Simulation summary

Task: estimate the rev-vdW-DF2 result for the band of the Si-O stretch of OH bonded to Si (mixed with the bend of OH bonded to Si; motion of the slab's own bonds; the lower in wavenumber of 2 such; one mode per cell) at the reacting site before the step O-MoCl4* + H2O → O-MoCl3(OH)* + HCl (earlier: MoCl5 binds at O-H and loses Cl as HCl) on α-cristobalite SiO2(101) with 4.9 single silanols per nm² (1.6 nm² cell).
Answer: average bond length for the stretching mode 1.642 Å